SrAgPaS₄ (Imma, no. 74); r2SCAN+rVV10; nearest neighbours (Pa–S): 2.56 Å; nearest neighbours (Ag–S): 2.67 Å; nearest neighbours (Sr–S): 2.85 Å
C₆H₁₆N₂O₆P₂Pb (C2/c, no. 15); r2SCAN+rVV10; nearest neighbours (H–O): 1.03 Å; nearest neighbours (H–C): 1.09 Å; nearest neighbours (N–C): 1.47 Å; nearest neighbours (P–O): 1.51 Å; nearest neighbours (Pb–O): 2.47 Å